Computed values

We ran DFT-r2SCAN on Ba3Hf2ZrO9 (space group P-3m1) and found that its density-of-states mass of conduction electrons is 1.5 mₑ, its effective conduction band density of states (300 K) is 4.4e+19 cm^-3, its gap to the next-higher conduction band is 0.00 eV, its hole effective mass mp* is 2.1 mₑ, its mh* (DOS) is 6.9 mₑ and its VB effective density of states at 300 K is 4.5e+20 cm^-3. When VNi14Zn (space group P4/mmm) is calculated with DFT-r2SCAN, the V-3d N(EF) per eV per V atom is 0.93, the Ni-3d N(EF) per eV per Ni atom is 1.00 and the Zn-3d N(EF) per eV per Zn atom is 0.012. When Bi3CrO7 (space group C2221) is calculated with r²SCAN+U, the density-of-states mass of conduction electrons is 2.3 mₑ, the effective conduction band density of states (300 K) is 8.8e+19 cm^-3, the splitting between the lowest CB and the next like-spin CB is 0.00 eV, the hole effective mass mp* is 3.2 mₑ, the mh* (DOS) is 3.5 mₑ and the VB effective density of states at 300 K is 1.7e+20 cm^-3. We ran DFT-r2SCAN on Mg8PdZn2 (space group C2/m) and found that its average Bader volume of Mg is 8.3 Å3, its average Bader volume of Pd is 54.2 Å3 and its average Bader volume of Zn is 46.4 Å3.